strontium tin oxide [Imma] (under uniaxial strain of +3.6% in the [010] direction) was studied in GGA-PBEsol, where its energy relative to the unstrained cell equals 10.19 meV/atom and its uniaxial stress, positive in tension equals 6.752 GPa.

Within GGA-PBEsol, Ge1 N8 Si4 Sn1 [Pm] (under uniaxial strain of -1% in the [100] direction) is found to have an energy relative to the unstrained cell of 0.726 meV/atom and a uniaxial stress, positive in tension of -1.851 GPa.

YbNiIn2 [Cmcm] (-1% uniaxial strain along [010]) was studied in MACE-MPA-0 (machine-learned potential), where its energy relative to the unstrained cell equals 0.324 meV/atom and its uniaxial stress, positive in tension equals -0.471 GPa.

Within SevenNet-l3i5 (machine-learned potential), gallium monophosphide [R-3m] (applied [11-20]–[1-100] shear of +3%) is found to have an energy relative to the unstrained cell of 1.729 meV/atom and a shear stress of 0.880 GPa.

InGa2Al3N6 (indium gallium aluminum nitride) [P3m1] (under biaxial strain of -1.5% in the (0001) plane) was studied in SevenNet-0 (machine-learned potential), where its energy relative to the unstrained cell equals 6.318 meV/atom and its mean in-plane stress, positive in tension equals -5.828 GPa.

C4 Cl4 S3 [P-1] (under biaxial strain of +1.5% in the (001) plane) was studied in MACE-MPA-0+D3(BJ) (machine-learned potential) (remark: doubtful: it relaxed to a cell whose proportions differ from the given one's by over 8%), where its energy relative to the unstrained cell equals 0.374 meV/atom and its mean in-plane stress, positive in tension equals 0.169 GPa.

A 2D form of Cd1 Se1 Sn1 Te1 (in-plane strain: +2%, biaxial) was studied in PET-OMat-S (machine-learned potential), where its energy relative to the unstrained cell equals 3.007 meV/atom and its mean in-plane stress, positive in tension equals 0.599 N/m.

LaY3Hf4O14 (lanthanum yttrium hafnium oxide) [R-3m] (under biaxial strain of -1.5% in the (0001) plane) was studied in GGA-PBEsol (remark: doubtful: two programs disagree under PBEsol), where its energy relative to the unstrained cell equals 6.945 meV/atom.

intermetallic RuPt2NiAl4 [Cmmm] ((010) plane strained biaxially by +2%, remaining dimensions unchanged) was studied in PET-OMat-S (machine-learned potential), where its energy relative to the unstrained cell equals 12.24 meV/atom and its mean in-plane stress, positive in tension equals 6.794 GPa.

Within MACE-MPA-0 (machine-learned potential), intermetallic Rh5Co [P-3m1] ((0001) plane strained biaxially by +1%, remaining dimensions unchanged) is found to have an energy relative to the unstrained cell of 5.511 meV/atom and a mean in-plane stress, positive in tension of 6.196 GPa.

wurtzite cuprous hydride (under biaxial strain of -1.2% in the (0001) plane) was studied in SevenNet-l3i5+D3(BJ) (machine-learned potential), where its energy relative to the unstrained cell equals 0.855 meV/atom and its mean in-plane stress, positive in tension equals -1.416 GPa.

SrPdIn3Ga [Cm] (-1% uniaxial strain along [010]) was studied in PET-OMAD-S (machine-learned potential), where its energy relative to the unstrained cell equals 0.354 meV/atom and its uniaxial stress, positive in tension equals -0.488 GPa.